GaAlCu6Zr4 (Fmm2); AM05 (remark: doubtful: it includes the strain energy of another functional's geometry); formation energy referenced to the Fmmm phases of Zr2Cu3Ga and Zr2Cu3Al -0.357 meV atom⁻¹